Simulation summary

The reaction C10H23Si* + H2 → C10H24Si + H* at a full inhibitor layer of (dimethylamino)dimethyl(octyl)silane (bound by SiMe2(nOct)(NMe2) + H* → SiC10H23* + C2H7N; 2.7 per nm²) on non-crystalline Al2O3 with 7.2 surface OH groups per square nanometer (supercell area of 1.11 nm²) was studied in r2SCAN+rVV10 (remark: crowded by its periodic images; one patch of a glass that a learned potential made; the slab has a lower form), where its Si–H separation at the saddle point for the bond that forms equals 1.75 Å, its H–O separation at the saddle point for the bond that forms equals 1.10 Å, its transition-state distance of the cleaved H-H bond equals 1.16 Å, its dTS(Si–O) of the bond cleaved in the reaction equals 1.82 Å and its minimum possible magnitude of the transition state's imaginary frequency equals 814 cm^-1.